First-principles data

Within PET-OMat-S (machine-learned potential), the (110) Co1 Hf5 Ru4 surface (space group P4/mmm, #123) (d_slab = 9.1 Å) is found to have a surface energy of 2.03 J/m^2. the (100) ordered Mg0.75Zn0.25O surface (space group Imm2, #44) (d_slab = 7.0 Å) was studied in r2SCAN+D3(BJ), where its surface energy equals 1.52 J/m^2. the (11-20) As3 Cd4 Na1 surface (space group R-3m, #166) (d_slab = 4.4 Å) was studied in LDA (remark: doubtful: it includes the strain energy of another functional's geometry), where its surface energy equals 0.56 J/m^2. Within r2SCAN, the (100) Ga1 Ir2 Si1 Y1 surface (space group P4/nmm, #129) (d_slab = 4.1 Å) is found to have a surface energy of 1.70 J/m^2. the (11-20) Ag1 Au2 Mg4 Rh1 surface (space group R-3m, #166) (d_slab = 9.1 Å) was studied in r2SCAN, where its surface energy equals 1.07 J/m^2. The (10-10) surface of D019 Ti3In (space group P63/mmc) (5.1 Å film) was studied in r2SCAN, where its surface energy equals 1.69 J/m^2. Within r2SCAN+rVV10, the (11-20) Be1 Hg1 Mg1 S3 surface (space group P3m1, #156) (d_slab = 5.8 Å) (remark: doubtful: it includes the strain energy of another functional's geometry) is found to have a surface energy of 0.46 J/m^2. Within HSE06, the (110) surface of Hf2Zn2Ga (space group Cmmm) (12.0 Å film) (remark: doubtful: it includes the strain energy of another functional's geometry) is found to have a surface energy of 2.10 J/m^2. the (100) Ba3 Ga2 Pt7 surface (space group C2/m, #12) (d_slab = 4.6 Å) was studied in MACE-MPA-0 (machine-learned potential), where its surface energy equals 0.85 J/m^2. The (11-20) surface of MgHfAs2 (space group R-3m) (5.7 Å film) was studied in MS1 (remark: doubtful: it includes the strain energy of another functional's geometry), where its surface energy equals 1.27 J/m^2. the (11-20) As1 Au1 Sn1 surface (space group P3m1, #156) (d_slab = 9.8 Å) was studied in r2SCAN+SOC (remark: doubtful: it includes the strain energy of another functional's geometry), where its surface energy equals 0.66 J/m^2. Within SevenNet-0 (machine-learned potential), the (11-20) Nb1 Ta6 surface (space group R-3, #148) (d_slab = 12.3 Å) is found to have a surface energy of 2.52 J/m^2. Within PBEsol, the (110) surface of Fr2NaAsBr6 (space group Fm-3m) (15.6 Å film) is found to have a surface energy of 0.14 J/m^2. the (010) Ba2 C1 I2 N2 surface (space group C2/m, #12) (d_slab = 7.1 Å) was studied in HSE06, where its surface energy equals 0.21 J/m^2. Within r2SCAN, the (010) Ir1 La2 Pd1 surface (space group P2_1/m, #11) (d_slab = 8.7 Å) (remark: doubtful: it includes the strain energy of another functional's geometry) is found to have a surface energy of 1.11 J/m^2. the (110) Cu1 Mn1 Pt3 surface (space group Cmcm, #63) (d_slab = 7.6 Å) was studied in HSE12s (remark: not the ground state; doubtful: it includes the strain energy of another functional's geometry), where its surface energy equals 1.89 J/m^2. the (100) Ag1 Ba1 Mg1 surface (space group I4/mmm, #139) (d_slab = 7.1 Å) was studied in LDA (remark: doubtful: it includes the strain energy of another functional's geometry), where its surface energy equals 0.66 J/m^2. Within r2SCAN, the (100) Cr1 Hf2 N4 Ti1 surface (space group I-4m2, #119) (d_slab = 6.6 Å) is found to have a surface energy of 1.37 J/m^2. the (100) ordered AlAs0.2Sb0.8 surface (space group Imm2, #44) (d_slab = 6.4 Å) was studied in r2SCAN+rVV10 (remark: doubtful: it includes the strain energy of another functional's geometry), where its surface energy equals 0.81 J/m^2. Within r2SCAN, the (001) Nb1 Rh1 surface (space group Pmma, #51) (d_slab = 14.4 Å) is found to have a surface energy of 2.40 J/m^2. the (110) Al1 Co1 Cu1 Ir1 surface (space group F-43m, #216) (d_slab = 8.2 Å) was studied in optPBE-vdW (remark: doubtful: it includes the strain energy of another functional's geometry), where its surface energy equals 1.95 J/m^2. the (11-20) ordered Cd0.25Zn0.75S surface (space group R3m, #160) (d_slab = 3.9 Å) was studied in PET-OMAD-S+D3(BJ) (machine-learned potential), where its surface energy equals 0.60 J/m^2. Within HSE06, the (100) Al3 Pd1 Sr1 surface (space group I4mm, #107) (d_slab = 13.0 Å) (remark: doubtful: it includes the strain energy of another functional's geometry) is found to have a surface energy of 1.07 J/m^2. the (100) Co1 La1 N3 surface (space group P-1, #2) (d_slab = 8.1 Å) was studied in LDA+U (remark: doubtful: it includes the strain energy of another functional's geometry), where its surface energy equals 0.76 J/m^2. Within LDA, the (110) Cu3 La2 O6 Y1 surface (space group C2/m, #12) (d_slab = 7.2 Å) (remark: doubtful: it includes the strain energy of another functional's geometry) is found to have a surface energy of 0.84 J/m^2. Within PBEsol, the (11-20) As1 Bi1 Hg1 surface (space group P3m1, #156) (d_slab = 8.2 Å) is found to have a surface energy of 0.39 J/m^2. Within PET-MAD-S 1.6+D3(BJ) (machine-learned potential), the (100) indium sulfide surface (space group Imm2, #44) (d_slab = 11.8 Å) is found to have a surface energy of 0.55 J/m^2. The (100) surface of Ta5Au (space group Cmmm) (6.9 Å film) was studied in r2SCAN+SOC (remark: doubtful: it includes the strain energy of another functional's geometry), where its surface energy equals 2.82 J/m^2. the (110) Co3 Mo1 W2 surface (space group Pmm2, #25) (d_slab = 8.5 Å) was studied in PBEsol, where its surface energy equals 2.84 J/m^2. the (100) Fe2 Y5 surface (space group C2/c, #15) (d_slab = 7.7 Å) was studied in vdW-DF2 (remark: doubtful: it includes the strain energy of another functional's geometry), where its surface energy equals 0.93 J/m^2. the (11-20) C3 Si4 Sn1 surface (space group R3m, #160) (d_slab = 8.3 Å) was studied in PBEsol, where its surface energy equals 1.37 J/m^2. Within HSE06, the (100) Li2 Mg1 O4 Ti1 surface (space group I-4m2, #119) (d_slab = 6.0 Å) is found to have a surface energy of 0.84 J/m^2.